{"compound": "trigonal Hg₂MgTe₆Zn₃", "space_group": "P3m1, no. 156", "system": "Cd_Hg center (site 2 of 2), 1 of 8 replaced", "method": "SCAN+rVV10", "remark": "doubtful: it includes the strain energy of another functional's geometry", "ΔE_sub [eV]": -0.62}
{"compound": "orthorhombic ordered Cd₀.₅Zn₀.₅Se₀.₅Te₀.₅", "space_group": "Pmn2₁, no. 31", "system": "Cu_Zn center, 1 of 8 replaced", "method": "optPBE-vdW", "remark": "doubtful: it includes the strain energy of another functional's geometry", "ΔE_sub [eV]": 1.31}
{"compound": "chalcopyrite CdSnAs2", "space_group": "I-42d", "system": "Al substituting for Cd, 1 in 8", "method": "r2SCAN+SOC", "remark": "doubtful", "ΔE_sub [eV]": -0.13}
{"compound": "trigonal Pd₆S", "space_group": "P3̄1c, no. 163", "system": "Pt_Pd center, 1 of 36 replaced", "method": "DFT (LDA)", "remark": "doubtful: it includes the strain energy of another functional's geometry", "ΔE_sub [eV]": 0.15}
{"compound": "Ti2MoGe2Si4", "space_group": "C222", "system": "Ga substituting for Ge, 1 in 8", "method": "SevenNet-0 (machine-learned potential)", "ΔE_sub [eV]": 0.01}
{"compound": "tetragonal Al₂Ga₅Sb₇", "space_group": "I4̄m2, no. 119", "system": "As_Sb center (site 4 of 4), 1 of 14 replaced", "method": "hybrid DFT (HSE06)", "ΔE_sub [eV]": -0.24}
{"compound": "tetragonal Cu₃Zn", "space_group": "I4/mmm, no. 139", "system": "Ga_Zn center, 1 of 9 replaced", "method": "DFT (r2SCAN)", "ΔE_sub [eV]": -0.12}
{"compound": "tetragonal Cr₃V", "space_group": "P4/mmm, no. 123", "system": "Nb_V center, 1 of 8 replaced", "method": "DFT (r2SCAN)", "ΔE_sub [eV]": 0.88}
{"compound": "cubic SrTiO3", "space_group": "Pm-3m", "system": "Mo substituting for Ti, 1 in 8", "method": "TM", "ΔE_sub [eV]": 4.16}
{"compound": "tetragonal PbSe₂", "space_group": "I4/mcm, no. 140", "system": "Lu_Pb center, 1 of 8 replaced", "method": "DFT (r2SCAN)", "remark": "doubtful", "ΔE_sub [eV]": -2.73}
{"compound": "orthorhombic ordered Mg₀.₂₅Hg₀.₇₅Se₀.₅Te₀.₅", "space_group": "Pmm2, no. 25", "system": "P_Se center (next to 4 Hg), 1 of 8 replaced", "method": "hybrid DFT (HSE06)", "ΔE_sub [eV]": 1.61}
{"compound": "monoclinic GaIn₃N₆Sc₂", "space_group": "Cm, no. 8", "system": "As_N center (site 6 of 6), 1 of 24 replaced", "method": "MACE-MPA-0 (machine-learned potential)", "ΔE_sub [eV]": 2.88}